Computed values

| Compound | Space group | System | Method | Remark | Result |
|---|---|---|---|---|---|
| Co<sub>2</sub>MgO<sub>3</sub> | Immm | - | BEEF-vdW | not the ground state; doubtful | spin polarisation near the Fermi level -73.48 % |
| AuCo<sub>2</sub>Hf<sub>2</sub> (100) | P4/mbm | 3.5 Å thick | HSE03 | doubtful | spin polarisation near the Fermi level -4.06 % |
| F<sub>3</sub>FeIn | Pm-3m | point defect Hg<sub>In</sub>, 1/8 substitution | r2SCAN | - | spin polarisation near the Fermi level -100 %; net spin moment of the cell 33 μB; largest spin moment on one atom 3.712 μB |
| Sn<sub>3</sub>U (111) | Pm-3m | 10.5 Å thick | LDA | not the ground state; doubtful | spin polarisation near the Fermi level 58.17 %; largest spin moment on one atom 2.032 μB |
| FeZr<sub>3</sub> | P4/mmm | point defect Mn<sub>Fe</sub>, 1/8 substitution | HSE06 | doubtful: the run may have ended in a false, metastable or unconverged electronic or spin state | spin polarisation near the Fermi level -5.53 %; net spin moment of the cell 6.334 μB; largest spin moment on one atom 1.975 μB |
| Ni3Sn-type InNi<sub>3</sub> | - | point defect Y<sub>In</sub>, 1/6 substitution | r2SCAN | doubtful: the average over energy may be far from the value at the Fermi level itself, and can even change the other way | spin polarisation near the Fermi level -38.29 % |
| Zr3Co2Zn | P4/mmm | neutral Co-on-Zr antisite (next to 8 Co and 6 Zr), 24-atom cell | HSE06 | - | spin polarisation near the Fermi level 39.40 %; largest spin moment on one atom 2.393 μB |
| FeNiZn<sub>2</sub> (110) | P4/mmm | 3.7 Å thick | HSE06 | doubtful | spin polarisation near the Fermi level 28.74 % |
| Ba (elemental barium) | - | (0001) slab, roughly 14 Å in thickness, outermost Ba sites occupied by Eu | PBEsol | - | spin polarisation near the Fermi level 38.84 %; largest spin moment on one atom 7.211 μB |
| Bi<sub>2</sub>CuY<sub>6</sub> | P31m | point defect Cu<sub>Y</sub> (q = 0) (14-fold site), 27-atom supercell | PBEsol | - | spin polarisation near the Fermi level -2.10 %; largest spin moment on one atom 0.164 μB |
| rock-salt hafnium(III) nitride | - | point defect Mn<sub>Hf</sub>, dopant: Mn, 3.7% | PBEsol | - | spin polarisation near the Fermi level -3.12 % |
| CeP<sub>2</sub> (cerium diphosphide) | P2<sub>1</sub>/c | (010) slab, 6.2 Å thick | PBEsol | - | spin polarisation near the Fermi level 49.92 %; largest spin moment on one atom 0.422 μB |
| FeNb<sub>6</sub>Sn | Pm-3 | point defect Sb<sub>Sn</sub>, 1/4 substitution | r2SCAN+rVV10 | - | spin polarisation near the Fermi level 20.46 %; net spin moment of the cell 5.996 μB; largest spin moment on one atom 2.667 μB |
| PoTb (110) | Fm-3m | 9.0 Å thick | HSE06 | - | spin polarisation near the Fermi level 40.45 %; largest spin moment on one atom 6.301 μB |
| Fe<sub>5</sub>PdPt<sub>4</sub> (110) | P4/mmm | 3.8 Å thick | PBEsol | doubtful | spin polarisation near the Fermi level -58.51 % |
| Fe<sub>3</sub>Mn<sub>2</sub>Ni<sub>5</sub> | P2/m | point defect V<sub>Mn</sub> (q = 0), 30-atom supercell | PBEsol | doubtful | spin polarisation near the Fermi level -9.01 %; net spin moment of the cell 32.92 μB; largest spin moment on one atom 2.946 μB |
| Nb2WReSe8 | Pmm2 | Te substituting for Se (site 3 of 4), 1 in 16 | rVV10 | - | spin polarisation near the Fermi level 2.07 % |
| Cr<sub>3</sub>Hf<sub>2</sub>W | R-3m | point defect Cr<sub>Hf</sub> (q = 0), 24-atom supercell | LDA | - | spin polarisation near the Fermi level 9.54 % |
| rock-salt nickelous oxide | - | - | PBEsol | not the ground state; doubtful | spin polarisation near the Fermi level -20.06 % |
| HfPd3 | Pm-3m | Ti substituting for Hf, 1 in 8 | vdW-DF2 | doubtful | spin polarisation near the Fermi level 37.77 %; net spin moment of the cell 0.896 μB; largest spin moment on one atom 0.779 μB |
| CCrN<sub>4</sub>Ti<sub>4</sub> | C2/m | point defect V<sub>Ti</sub> (q = 0) (next to 2 C and 4 N), 30-atom supercell | r2SCAN | not the ground state | spin polarisation near the Fermi level -3.26 %; net spin moment of the cell 6.573 μB; largest spin moment on one atom 2.367 μB |
| Fe<sub>4</sub>NiPd<sub>4</sub> (001) | I4/mmm | 7.2 Å thick | r2SCAN | doubtful | spin polarisation near the Fermi level -77.34 % |
| Ca<sub>5</sub>Ir<sub>3</sub>O<sub>6</sub>S<sub>6</sub> | P-62m | - | r2SCAN | - | spin polarisation near the Fermi level -26.54 %; elastic constant C11 61.61 GPa; elastic constant C12 92.37 GPa; elastic constant C13 45.09 GPa; elastic constant C33 219.4 GPa; elastic constant C44 40.36 GPa |
| Co4PdNi | P3m1 | (11-20) surface, 5.1 Å film | PBEsol | doubtful | spin polarisation near the Fermi level -76.94 % |